Simulation summary

## Sr2Mg3AsP7 [Cm]
PBEsol results
electron effective mass: 0.40 electron masses

## TaAgAl [Imma]
PET-OMat-S (machine-learned potential) results
remark: without LO-TO splitting
highest zone-center phonon: 458 cm⁻¹

## ordered Ga2Te0.5Se2.5 [P1]
PET-OMat-S (machine-learned potential) results
volume: 27.2 Å³ per atom

## Ta5NbS4 [Cmmm]
rVV10 results
shear modulus (Hill average): 51.82 GPa
Young's modulus (Hill average): 127.8 GPa
highest zone-centre vibration of the computed cell: 309.5 cm⁻¹
energy of mixing from Nb3S2 and Ta3S2 in the I4/mmm structure: 5.812 meV/atom
Poisson's ratio (Hill average): 0.233

## K2CaSn2S4 [C2/m], +2.4% biaxial strain in the (100) plane
r2SCAN results
volume: 31.5 Å³ per atom

## ordered In0.25Al0.75P0.75As0.25 [P3m1], on the lattice of InAl3P3Sb
r2SCAN results
lowest optical phonon at the zone centre (negative if imaginary): 61.64 cm⁻¹

## Bi2Te3-type In2Te3 [R-3m], -2.4% uniaxial strain along [0001]
r2SCAN+D3(BJ) results
lowest optical phonon at the zone centre (negative if imaginary): -26.72 cm⁻¹

## Al2B4N5Sb [R3]
PBEsol results
static dielectric constant: 11.2

## CdAgPO4 [I-4]
r2SCAN results
volume: 15.8 Å³ per atom

## InAl5P4As2 [P3m1]
optB88-vdW results
calculated smallest direct gap: 1.075 eV

## Cr2Pt [Fd-3m]
LDA results
remark: without LO-TO splitting
highest zone-center phonon: 300 cm⁻¹

## KAuO2 [C2/m]
HSE06+BSE results
median energy of the optical transitions: 6.474 eV

## BaSr2Tl3S3Cl3 [Cm]
rVV10 results
electron effective mass: 0.32 electron masses

## Pb5Sb2OTe [P4/mmm]
SevenNet-0 (machine-learned potential) results
lowest optical phonon at the zone centre (negative if imaginary): -199.8 cm⁻¹

## SrCu2SiS4 [I-42m], +2.4% biaxial strain in the (001) plane
SevenNet-0 (machine-learned potential) results
volume: 19.9 Å³ per atom

## Hf2W2N3 [Imm2]
MACE-MPA-0 (machine-learned potential) results
bulk modulus: 261 GPa